* an α-In2Se3-type monolayer of Ga2SeTe2 (Se-Ga-Te-Ga-Te from the bottom), the polar form is the one with its fourfold metal below, in a form that is polar, but stacked as AbBaC, on its own relaxed lattice: r2SCAN meta-GGA (remark: not checked against measurements; rough, as the gap is nearly or fully closed; the gap closes away from the polar form, so it's sensitive to the k-mesh; the polar form is unstable) total energy referenced to the polar state 0.21 meV per 5-atom cell
* single quintuple layer of AlInTe3 in the α-In2Se3 type with Te-Al-Te-In-Te atomic sheets from the bottom, the polar form is the one with its fourfold metal below, in a form that is polar, but stacked as AbBaC, on its own relaxed lattice: r2SCAN+rVV10 (remark: not checked against measurements) total energy referenced to the polar state -1.11 meV per 5-atom cell
* an α-In2Se3-type monolayer of In2S3, at -1% biaxial strain, in a form with sixfold metals and the middle anion off-centre, on the polar form's lattice: GGA-PBEsol (remark: not checked against measurements) total energy referenced to the polar state -56.02 meV per 5-atom cell
* an α-In2Se3-type monolayer of In2O3, in a form with sixfold metals and the middle anion centred (AbCaB), on the polar form's lattice: r2SCAN meta-GGA (remark: not checked against measurements) total energy referenced to the polar state -316.34 meV per 5-atom cell
* α-In2Se3-type monolayer of In2Se2Te (Se-In-Te-In-Se from the bottom), in a form with sixfold metals and the middle anion off-centre, on its own relaxed lattice: DFT-LDA (remark: not checked against measurements; rough, as the gap is nearly or fully closed; the gap closes away from the polar form, so it's sensitive to the k-mesh) total energy referenced to the polar state -108.67 meV per 5-atom cell